According to GGA-PBEsol, Li2WO4 (Fd-3m) (-2.4% biaxial strain in the (001) plane) has an energy relative to the unstrained cell of 4.747 meV/atom and a mean in-plane stress, positive in tension of -2.887 GPa.